formula	case	method	remark	initial-state Ga 1s binding energy relative to the average for gallium in the defect-free film [eV]	ΔE_B(Ga 1s, initial state) with respect to the same site in the defect-free cell [eV]
amorphous In-Ga oxide (In:Ga = 1:2)	Ga atom (bonded to 4 O; 3.04 Å from the defect) at an O vacancy holding two H (charge +2; as one H on metal and a hydroxyl; the missing O was bonded to 1 In and 2 Ga; nearest metals Ga at 1.9 Å, In at 2.2 Å, Ga at 2.5 Å, Ga at 2.8 Å and Ga at 3.6 Å)	r2SCAN	not checked against measurements; a learned potential made the glass; without the cell's charged background, about 0.2 eV higher per unit of positive charge; with the core hole its sign may differ	0.03	0.02
amorphous Ga-Zn oxide (Ga:Zn = 2:1)	Ga atom (bonded to 4 O; 3.36 Å from the defect) at an O vacancy holding one H (charge +1; as H on metal; the missing O was bonded to 3 Ga; nearest metals Ga at 1.8 Å, Ga at 1.9 Å, Ga at 2.8 Å, Ga at 3.5 Å and Ga at 3.7 Å)	r2SCAN	not checked against measurements; a learned potential made the glass; includes a lasting rearrangement of the glass; without the cell's charged background, about 0.2 eV higher per unit of positive charge; with the core hole its sign may differ	-0.18	-0.06